Crystal	Case	Functional	γ_surf [J/m^2]
B2 MoTa(110) surface	4.5 Å thick	EAM (force field)	2.14